Li2Ca3N6 (P63/mcm) / r²SCAN+rVV10 / ratio of the second-largest to the largest principal plasma energy: 0.38
LiSb (P4/mmm, #123) / r2SCAN meta-GGA / ratio of the second-largest to the largest principal plasma energy: 1
KNa2Mg2Sb4 (P4/nmm) / r2SCAN meta-GGA / ratio of the second-largest to the largest principal plasma energy: 1
PtZrGe (Pnma, #62) / r2SCAN meta-GGA (remark: only rough, in a semimetal) / ratio of the second-largest to the largest principal plasma energy: 0.84
Au5Mg4LiGe5 (I-4, #82) / r2SCAN meta-GGA / ratio of the second-largest to the largest principal plasma energy: 1
Ta2Na2O5 (P4_2/mmc, #131) / r2SCAN meta-GGA / ratio of the second-largest to the largest principal plasma energy: 1 / avg. imaginary dielectric constant from band-to-band transitions (800–2500 nm): 0.4 / average C_abs/V of a small sphere in water (λ = 700–1350 nm): 40.8 μm² per μm³ / average C_abs/V of a small sphere in water (λ = 400–700 nm): 9.3 μm² per μm³
TiN (titanium nitride) / r2SCAN meta-GGA / ratio of the second-largest to the largest principal plasma energy: 1 / avg. imaginary dielectric constant from band-to-band transitions (800–2500 nm): 8.3 / average C_abs/V of a small sphere in water (λ = 700–1350 nm): 1.4 μm² per μm³ / average C_abs/V of a small sphere in water (λ = 400–700 nm): 44.8 μm² per μm³
SrZnSb2 (Pnma) / r²SCAN+rVV10 (remark: only rough, in a semimetal) / ratio of the second-largest to the largest principal plasma energy: 0.78